Simulation summary

r2SCAN meta-GGA gives the Y–vacancy complex (Y<sub>Al</sub>–V<sub>O</sub>) in sapphire (aluminium oxide) (net charge +2 e) a Q_O (Bader, single atom at r = 2.8 Å from the defect centre) of -1.67 e, a Q_Al (Bader, single atom at r = 2.8 Å from the defect centre) of 2.48 e, a Q_O (Bader, single atom at r = 3.1 Å from the defect centre) of -1.58 e, a Q_O (Bader, single atom at r = 3.2 Å from the defect centre) of -1.69 e, a Q_Al (Bader, single atom at r = 3.4 Å from the defect centre) of 2.46 e and a Bader charge on a single O atom at 3.6 Å from the defect centre, the lower of 2 distinct values there of -1.67 e.
HISS gives a C dangling bond (backed by three C, a C on a Si site of the top layer) with Sb in place of the C near the interface of SiO2 on the polar faces of 4H-SiC (model 4) (at a depth of 1.1 Å in 4H-SiC, measured from interface 1 between its Si face (0001) and SiO<sub>2</sub>) (remark: one site in one model; shallow levels aren't counted) a trap charge state in equilibrium with E<sub>F</sub> at E<sub>v</sub> of 4H-SiC of 1 e and a stable charge state for E<sub>F</sub> at the 4H-SiC conduction band minimum of 0.00 e.
transition-state theory with Eckart tunneling on PBE0-D3(BJ)//ωB97X-D3(BJ) predicts that the gas-phase reaction CoCp(CO)2 + Si(OCH3)(OSiH3)3 → Co(CH3O)(CO)2 + Si(OSiH3)3(cyclo[CHCHCHCHCH]) (second reactant: a molecular model of a methoxy group; surface modeled: silica) (remark: not checked against measurements; a lower saddle may exist; needs a change of spin, so may be far slower; another path, which needs no crossing of spins, may set the rate) has a log10 k<sub>HPL</sub> (triplet pathway, T = 100 °C, k in cm³/molecule/s) of -39.0, a log10 k<sub>HPL</sub> (triplet pathway, T = 200 °C, k in cm³/molecule/s) of -34.2, a log10 k<sub>HPL</sub> (triplet pathway, T = 300 °C, k in cm³/molecule/s) of -31.1 and a log10 k<sub>HPL</sub> (triplet pathway, T = 400 °C, k in cm³/molecule/s) of -28.9.
HISS gives Mg on Si's site next to P on Si's site in alpha-quartz SiO2 in P3221 (net spin 1 μB at charge -2 and 0 μB at charge -3) (remark: one charge is never the lowest (negative U); the pair isn't bound at some charges; an unsure charge correction; one vibration describes it poorly; such barriers missed their lab check, and real ones can be far lower) a classical activation energy for electron capture at charge -2, from the CC diagram of 0.50 eV, an E<sub>b</sub> (Marcus), electron capture, q = -2 of 0.20 eV and a non-radiative hole-capture barrier by Marcus theory, starting from charge state -3 of 1.57 eV.
HSE06-D3(BJ)//r²SCAN+rVV10 with a ωB97M-V cluster correction gives the etch step (*GeH)(*Si)2Si(OH) + H2O(g) → (*GeH)(*Si)Si(OH)2 + *SiH (H2O breaking the Si-Si back bond) on H-terminated Si<sub>0.5</sub>Ge<sub>0.5</sub>(100)-(2×1) with one H per dimer atom (Si site with initial bond lengths Si–O 1.66 Å, Si–Si 2.35 and 2.36 Å, Si–Ge 2.47 Å, cleavage of the 2.36 Å bond, 1.22 nm² surface cell) (remark: not checked against measurements; one random arrangement of the alloy) an E<sub>ads</sub> of the reactant (negative if bound) of -0.45 eV and an E<sub>rxn</sub> (product minus isolated reactants) of -0.52 eV.
r2SCAN meta-GGA gives a dangling bond on a Ge atom back-bonded to three Ge atoms, with H added, near the interface between GeO<sub>2</sub> and Ge(001) (1.4 angstroms inside the germanium from interface 2) (remark: one site in one model; this method missed its lab check) a Ge-H bond length, charge state 0 of 1.511 Å, a harmonic Ge-H stretch wavenumber, charge state 0 of 2211 1/cm, an anharmonically corrected Ge-H stretching frequency, q = 0 of 2148 1/cm, a harmonic Ge-D stretch wavenumber at charge state 0 of 1575 1/cm and an anharmonic Ge-D stretch wavenumber at charge state 0 of 1542 1/cm.
LAK ΔSCF on r²SCAN geometries predicts that a Ga atom (with a share of the trapped electrons; neighbours O at 1.88, 1.91 and 1.94 Å; nearest metal Ga at 2.38 Å; 1.73 Å from the defect) at an O vacancy holding one H (charge -1; as H on metal; the missing O was bonded to 2 In and 2 Ga; nearest metals Ga at 1.6 Å, Ga at 1.7 Å, In at 2.5 Å, In at 2.9 Å and In at 3.5 Å) in amorphous In-Ga-Zn oxide (In:Ga:Zn = 3:2:1) (remark: not checked against measurements; a learned potential made the glass; metals trap two of the electrons, and in HSE06 such forms are almost never as stable as charge +1; includes a lasting rearrangement of the glass; without the cell's charged background, about 0.2 eV higher per unit of positive charge) has a Ga 2p BE shift vs. mean Ga BE of the defect-free film of -0.36 eV.
HSE06 hybrid DFT predicts that Na on Ca's site in CaF2 in Fm-3m (net spin 1 μB at charge 0 and 0 μB at charge -1) (remark: such barriers missed their lab check, and real ones can be far lower) has a classical activation energy for electron capture at charge 0, from the CC diagram of 1.58 eV.
r²SCAN+rVV10//rev-vdW-DF2 gives the reaction Co(tmeda)Cl2* → Co(tmeda)Cl* + Cl* on Si-terminated CoSi2(111) precovered with 6.1 Co per nm² (1.49 nm² cell, tmeda: tetramethylethylenediamine) (remark: the same calculation in rev-vdW-DF2 missed its lab check on clean surfaces' barriers; the saddle has no imaginary mode on a rigid slab; the top lies below the separated reactants or products) a transition-state energy relative to the gas-phase reactant of -2.55 eV.
HSE06 hybrid DFT gives a Mn-on-Si substitution (Mn<sub>Si</sub>) in zircon (ZrSiO<sub>4</sub>) (remark: this method missed its lab check on levels) a 0–0 transition energy for electron capture starting from charge state 0 of 3.53 eV, a relaxation energy for electron capture in charge state 0 of 1.55 eV, an average phonon energy for electron capture in charge state 0 of 92 meV, a Huang–Rhys factor S (lower bound, electron capture, q = 0) of 16.9, a classical energy barrier to non-radiative electron capture by the defect in charge state 0 of 0.64 eV and a PL peak position for radiative electron capture by the 0 charge state of 1.99 eV.
r2SCAN meta-GGA gives an O atom (bonded to 1 In and 2 Ga; 2.81 Å from the defect) at interstitial H (charge -1; as a hydroxyl; nearest metals In at 2.5 Å, In at 2.5 Å, Ga at 2.5 Å, Ga at 2.6 Å and In at 2.6 Å) in amorphous In-Ga mixed oxide with a molar In-to-Ga ratio of 1:2 (remark: such values missed their lab check; a learned potential made the glass; metals trap two of the electrons, and in HSE06 such forms are almost never as stable as charge +1) a ¹⁷O NMR quadrupolar coupling parameter C_Q of 4.63 MHz and a η<sub>Q</sub> of 0.65.
r2SCAN meta-GGA predicts that a free-standing 1.3 nm thick (110) film of Al3Sc in Pm-3m (9 atomic layers, both faces Al-terminated, with 4.2 F atoms/nm² adsorbed in an ordered layer on the top face) (remark: this method missed its lab check on elements' work functions) has a (Φ<sub>top</sub> + Φ<sub>bottom</sub>)/2 of 4.05 eV.
r2SCAN meta-GGA predicts that N on O's site next to a vacancy of Al in rhombohedral LaAlO3 in R-3c (charge +2, C1 symmetry, atom: the defect's N, with 2 O and 3 La as neighbours) has a largest principal self-force constant with all other atoms frozen of 48.8 eV/Å², an on-site force constant along the intermediate principal axis (all other atoms fixed) of 46.6 eV/Å² and a self-force constant along the softest principal axis with the rest of the lattice frozen of 7.96 eV/Å².
ωB97M-V/C-PCM//B3LYP-D4 predicts that the aqueous cleavage of the Hf-O bond of Hf(OSiH3)2(OH)-OSiH3 (a cluster model of a silicate of Hf) by H2O2 (keeping its O-O bond) (3 further explicit waters, etchant at 1 mol/L, an alternative to the lowest path found, a path on which the metal first binds the new group) (remark: this method missed its lab check; the metal has fewer neighbors than in many solids, so may react far more easily than its film; the metal may hold too few waters; ωB97M-V's barriers on metals are below measured ones; forms with a further bridge, which can be much lower, were left out) has a Δ‡G at 25 °C (greatest increase from the reactants or any preceding local minimum) of 66.6 kJ mol⁻¹.
r²SCAN+rVV10 predicts that a Si atom (in Cl2HSi; bonded to H and 2 Cl, and to P of the surface) of reacted SiHCl3 (split into Cl2HSi (on P) and Cl (on In)) on bare InP(110) (coverage 0.68 per nm²) (remark: other products may be lower) has a Si–H bond length of 1.47 Å, a shortest Si–Cl bond length of 2.07 Å, a length of the longest silicon–chlorine bond of 2.08 Å, a d(Si–P_surf) of 2.20 Å and a height h above the top non-H atom of the adsorbate-free slab of 1.4 Å.
HISS predicts that an O vacancy near the interface of HfSiO4 on Si(001) (0.4 Å into the amorphous HfSiO4 from interface 1, the upper (001) face of Si against HfSiO4) (remark: one site in one model; a metastable level in HSE06; the same calculation in HSE06 missed its lab check) has a defect level (+1/0) above E<sub>V</sub> of silicon of 0.15 eV.
ωB97M-V/SMD//B3LYP-D4 predicts that the aqueous cleavage of the Ti-O bond of Ti(OH)3-OTi(OH)3 (a cluster model of TiO2) by F⁻ (2 further explicit waters, etchant at 1 mol/L, a path on which the metal first binds the new group) (remark: this method missed its lab check; includes the metal's uptake of water; the metal may hold too few waters; forms with a further bridge, which can be much lower, were left out) has a complexation free energy at 25 °C (reactant complex minus separated reactants) of -8.1 kJ mol⁻¹, a G(TS1) − G(separated reactants) for Ti–F formation at 25 °C of 5.7 kJ mol⁻¹, a ΔG(INT) relative to isolated reactants (bond unbroken, new metal-bound group other than H₂O, T = 25 °C) of -30.8 kJ mol⁻¹, a Gibbs energy at 25 °C of the second transition state, where the titanium–oxygen bond breaks, referenced to infinitely separated reactants of 10.6 kJ mol⁻¹ and a Gibbs free energy of the product complex relative to the separated reactants at 25 °C of 3.9 kJ mol⁻¹.
transition-state theory on PBEsol with r²SCAN+rVV10's prefactor gives the Rh monomer at an A step (square microfacet) on Ag(111) (remark: the same calculation in r2SCAN+rVV10 missed its lab check on barriers; the adatom is metastable, as it's lower once it enters or rearranges the surface; the prefactor is assumed, and may be tenfold off; only a scale, as the barrier is under 3 kT) an exchange rate per path for step descent at 250 °C of 1.5e+11 s⁻¹ and an exchange rate per path for step descent at 400 °C of 2.5e+11 s⁻¹.
rev-vdW-DF2 gives the reaction AlH3(N(CH3)3)* → AlH2(N(CH3)3)* + H* on Al-terminated RuAl(100) precovered with 2.5 Me-amd per nm² (1.61 nm² cell, Me-amd: N,N'-dimethylacetamidinate) a d(Al–H) at the transition state for the bond being cleaved of 3.58 Å, a ν<sub>imag</sub> of the transition state (magnitude, slab frozen) of 118 1/cm, a transition-state net Bader charge of the adsorbate of -0.75 e and a zero-point energy correction to the forward activation energy of -0.09 eV.
r²SCAN+rVV10 gives 3-atom Zn cluster on the Rh(111) surface (minimum-energy configuration found, non-reacted with the surface) (remark: this method missed its lab check; the slab's magnetism may be an artefact) a cluster binding energy per atom vs. separated adatoms on the surface (positive = bound) of 0.11 eV, an E<sub>detach</sub> (one atom to an isolated adatom) of 0.25 eV, an energy per atom relative to the bulk metal of -0.53 eV and an E<sub>bind</sub> per atom, free-atom reference (positive = stable) of 2.21 eV.
optB86b-vdW on r²SCAN geometries gives dissolved Sb in NiAl in Pm-3m (rich limits set by the pure elements or spontaneous vacancies, ignoring other compounds) (remark: the same calculation in r2SCAN missed its lab check; this route is in doubt) an equilibrium activation energy for diffusion by the Al vacancy mechanism, relative to its most stable site (Ni-rich limit) of 2.24 eV and a Q (V_Al mechanism, equilibrium, Al-rich, from the most stable site) of 3.31 eV.
harmonic transition-state theory on optB88-vdW//rev-vdW-DF2 gives AlCl3* → AlCl2* + Cl* on Al/Co-terminated CoAl(110) with 3.3 preadsorbed PF3 per nm² (cell cross-section 0.91 nm^2) (remark: the same calculation in rev-vdW-DF2 missed its lab check on clean surfaces' barriers; may be too fast, as any rise to the separated fragments isn't counted; further bonds break past the saddle) a log₁₀ of the forward rate constant k<sub>f</sub> (s⁻¹) at 200 °C of 8.9, a log₁₀ of the forward rate constant k<sub>f</sub> (s⁻¹) at 300 °C of 9.6, a log₁₀ of the forward rate constant k<sub>f</sub> (s⁻¹) at 400 °C of 10.1 and a log10 of the reactive sticking probability at 300 °C, assuming no blocking by the layer of 0.0.
rev-vdW-DF2//r²SCAN+rVV10 predicts that CHF3 adsorbed on bare In0.5Ga0.5As(110) (coverage 0.69 per nm², intact) (remark: the same calculation in r2SCAN+rVV10 missed its lab check; the alloy is an ordered stand-in) has an adsorption energy (negative if bound) of -0.21 eV.
r²SCAN+rVV10 predicts that the clean RuO<sub>2</sub>(110) surface with an adsorbed Pd_5 cluster (minimum-energy configuration found, non-reacted with the surface) (remark: this method missed its lab check; the slab's magnetism may be an artefact) has a cluster binding energy per atom vs. separated adatoms on the surface (positive = bound) of 0.85 eV, an E<sub>detach</sub> (one atom to an isolated adatom) of 1.45 eV, an E<sub>bind</sub> per atom, free-atom reference (positive = stable) of 3.46 eV and a dissociation energy into adsorbed 3-atom and 2-atom clusters of 2.02 eV.